Calculated properties

Q: What does optPBE-vdW give for orthorhombic ordered Hf0.25Zr0.75N in Pmmm, orthorhombic?
A: The E_f is -1.89 eV atom⁻¹.

Q: What does MACE-MPA-0 (machine-learned potential) give for trigonal Zr4Si2CN in P-3m1, trigonal (-0.75% biaxial strain in the (0001) plane)?
A: The lowest zone-centre optic mode frequency (negative when imaginary) is 84.84 cm^-1.

Task: estimate the r2SCAN result for orthorhombic Ti5VNiPd in Pmm2, orthorhombic (+3% biaxial strain in the (100) plane).
Answer: volume 15.5 Å³/atom

Task: estimate the vdW-DF-cx result for trigonal As5P3 in P3m1, trigonal (+3% uniaxial strain along [11-20], other dimensions held) (remark: doubtful: it relaxed to a cell whose proportions differ from the given one's by over 8%).
Answer: density of states within about 0.2 eV of the Fermi energy 0.167 states/eV per atom, E_strain 6.890 meV per atom and uniaxial stress (+ tensile, − compressive) 3.148 GPa